Simulation summary

When the reaction O-H* + HfCp2Me2 → O-Hf(C5H5)2Me* + CH4 (HfCp2Me2 = bis(cyclopentadienyl)dimethylhafnium) on amorphous SiO2 with 4.1 OH per nm² (1.45 nm² cell, gas at 10 Pa) is calculated with transition-state theory on HSE06-D3(BJ)//r²SCAN+rVV10 (remark: not checked against measurements; one patch of a glass that a learned potential made; the slab has a lower form), the Arrhenius activation energy of desorption of the gaseous product (250 °C) is 0.07 eV and the log10 of the rate constant of desorption of the gaseous product in s⁻¹ (250 °C) is 11.9.
We ran transition-state theory on r²SCAN+rVV10 on the reaction HfCl4 → HfCl3* + Cl* on amorphous InGaZnO4 with 6.9 OH per nm² (1.16 nm² cell, gas at 10 Pa) (remark: this method missed its lab check on sticking probabilities; a lower path may exist; an unconfirmed saddle; includes a rearrangement of the surface; one patch of a glass that a learned potential made; other bonds change too; the adsorbed molecule has a nearly broken bond; the product can fall back, so it assumes a further step that takes 1 s; the slab has a lower form; with estimated vibrations) and found that its log10 of the net rate per site in s⁻¹, ignoring competing reactions (150 °C) is -4.3, its log10 of the net rate per site in s⁻¹, ignoring competing reactions (250 °C) is -1.1, its log10 of the net rate per site in s⁻¹, ignoring competing reactions (350 °C) is 0.1 and its log10 of the net rate per site in s⁻¹, ignoring competing reactions (450 °C) is 0.2.